DFT results

Na₄SSe in P4/mmm (biaxially strained by +2% in the (001) plane) was studied in GW (G0W0@PBE), where its calculated E_gap equals 3.79 eV. Within optB88-vdW, Si₄Ge₃Sn in Cm ([010] axis strained uniaxially by +2.4%) (remark: doubtful: the gap is so narrow that the bands may be crossed or inverted) is found to have a calculated E_gap of 0.11 eV.